formula & case & functional & remark & Arrhenius activation energy of the reaction from the adsorbed state (250 °C) [eV] & log10 of the rate constant of the reaction from the adsorbed state in s⁻¹ (250 °C) & log10 of the reverse rate constant in s⁻¹ (250 °C) & Arrhenius activation energy of desorption of the gaseous product (250 °C) [eV] & log10 of the rate constant of desorption of the gaseous product in s⁻¹ (250 °C) & log10 of the reaction probability per collision (250 °C) \\
\hline
a-SiO2 (4.1 OH/nm²) & reaction O-H* + AlMe3 → O-AlMe2* + CH4 (AlMe3 = trimethylaluminium) at a full inhibitor layer of (dimethylamino)trimethylsilane (bound by SiMe3(NMe2) + H* → SiC3H9* + C2H7N; 2.8 per nm²), less one molecule per cell,, surface cell area 1.45 nm², p = 10 Pa & transition-state theory on ωB97M-V//r2SCAN+rVV10 & not checked against measurements; one patch of a glass that a learned potential made; the slab has a lower form; with estimated vibrations & 0.70 & 6.4 & -12.5 & 0.10 & 11.9 & -3.9 \\